Q: What does hybrid DFT (HSE06) give for a missing O atom with added H near the SiO2/Si(001) interface (model 3) (0.3 Å into the Si from interface 1) (remark: one site in one model)?
A: The net magnetic moment (spin only) in charge state +1 is 0.00 μ_B, the shortest bond length of the H atom, to Si, charge state +1 is 1.676 Å and the IAO-based partial atomic charge on H at total charge +1 is -0.16 e.

Task: estimate the DD-RSH-CAM result for an In-for-C substitution (InC) in Si2CN4 (Aea2) (remark: this method missed its lab check).
Answer: (0/-1) acceptor level above the valence band 2.74 eV and (0/-1) acceptor level below the conduction band 4.72 eV

Q: What does DFT (r2SCAN) give for an O atom (bonded to 2 Ga and 1 Zn; 2.88 Å from the defect) at an O vacancy with one H 4.3 Å away (charge +1; as H on metal; the missing O was bonded to 2 In and 1 Ga; the metals nearest to the vacant site are Ga at 1.9 Å, In at 2.4 Å, In at 2.9 Å, Zn at 3.3 Å and Zn at 4.0 Å) in amorphous InGaZnO4 with a low mass density of 4.75 g cm⁻³ (remark: such values missed their lab check; a learned potential made the glass)?
A: The ¹⁷O quadrupolar coupling constant C_Q is 4.60 MHz and the η (EFG) is 0.75.

Q: What does r2SCAN-D4//rev-vdW-DF2 give for solid C9H20BN (SMILES [BH3-][N+]12CCCCC1CCCC2) (molecular crystal, space group Pnma, 4 formula units per primitive cell) (remark: the same calculation in rev-vdW-DF2 missed its lab check on differences between like compounds)?
A: The magnitude of the static lattice energy (vibrations neglected) is 87.8 kJ/mol, the subl. enthalpy (298 K) is 82.7 kJ/mol and the D4 dispersion contribution to the static sublimation energy is 47.4 kJ/mol.

Task: estimate the r2SCAN-D4//ωB97X-D3(BJ) result for the product complex of the gas-phase protolysis Ta((CH3)3CN)(N(CH3)2)3 + (CH3)2NNH2 → Ta(CH3N(CH3)NH)((CH3)3CN)(N(CH3)2)2 + HN(CH3)2 (singlet) (remark: not checked against measurements).
Answer: enthalpy relative to the separated reactants at 298 K -67.9 kJ/mol

Q: What does hybrid DFT (HSE06) give for a Fe-for-Ge substitution (FeGe) in rutile GeO2 (P4_2/mnm) (remark: a further charge may be stable; this method missed its lab check)?
A: The max. stable charge state q is 1 e and the lowest thermodynamically stable charge state is -1 e.

Task: estimate the harmonic transition-state theory on RPBE//rev-vdW-DF2 result for the decomposition of adsorbed C2H2 to adsorbed CHC and adsorbed H on silicon-terminated HfSi(210) (indexed with b < c < a) (remark: the barrier may be too low, as DFT didn't follow the whole path).
Answer: log10(k_1/s⁻¹), forward step, T = 200 °C 1.2, log10(k_1/s⁻¹), forward step, T = 300 °C 3.4, log10(k_1/s⁻¹), forward step, T = 400 °C 5.0, log10(k_rev/s⁻¹) at 300 °C, per site at unit coverages 7.2 and log10 of the reactive sticking probability at 300 °C -0.3

Task: estimate the TASK on r2SCAN geometries result for Be-doped BP (F-43m, 6.7×10²⁰ cm⁻³, 1.56% of B sites substituted) (periodic array of neutral dopants, at the undoped r2SCAN lattice, no spin-orbit coupling) (remark: not checked against measurements).
Answer: number of free holes contributed by each dopant atom 1

Q: What does r2SCAN+rVV10 give for the reaction Si-O + HBr → Si-Br + H-O of one molecule with one Si-O bond in amorphous silicon oxycarbide with 9% C and no H (modelled as Si42C10O64) (at one 1.68 Å bond picked for a low transition state, with the attacked Si bonded to 3 O and 1 C, and the leaving O to 2 Si at an angle of 125° to the bond) (remark: this method missed its lab check on reaction energies; the glass is a bond-switching model)?
A: The Gibbs energy of reaction Δ_rG (25 °C, all partial pressures 1 bar) is -0.35 eV, the Gibbs energy of reaction Δ_rG (400 °C, all partial pressures 1 bar) is 0.22 eV and the Gibbs energy of reaction Δ_rG (900 °C, all partial pressures 1 bar) is 0.94 eV.

Task: estimate the DFT (r2SCAN) result for an O atom (bonded to 3 In and 1 Ga; to 2 In and 1 Ga without the defect; 3.05 Å from the defect) at an O vacancy holding two H (charge +2; as one H on metal and a hydroxyl; the missing O was bonded to 2 In and 2 Ga; nearest metals Ga at 1.8 Å, Ga at 1.9 Å, In at 2.7 Å, In at 3.2 Å and Ga at 3.5 Å) in amorphous ternary oxide containing indium and gallium in a mole ratio of 2 to 1 (remark: such values missed their lab check; a learned potential made the glass; includes a lasting rearrangement of the glass).
Answer: ¹⁷O quadrupolar coupling constant C_Q 3.49 MHz and η (EFG) 0.42

Task: estimate the rev-vdW-DF2 result for gaseous Al(C13H30N3S)(Me)2 (C13H30N3S has SMILES CC(C)(C)N=S(C)(=NC(C)(C)C)[N-]C(C)(C)C) (from the crystal with space group P21/c, 8 formula units per primitive cell, an ordered model of a disordered crystal).
Answer: electric dipole moment 2.67 D, average Al–N bond length 1.932 Å and average Al–C bond length 1.978 Å

Q: What does LAK on r2SCAN geometries give for an In atom (bonded to 6 O at 2.13 to 2.47 Å) in amorphous In-Zn oxide (In:Zn = 1:2) (defect-free, quenched sample 7) (remark: such values missed their lab check, which had only other elements; a learned potential made the glass)?
A: The quadrupole coupling constant C_Q of ¹¹⁵In is 227 MHz.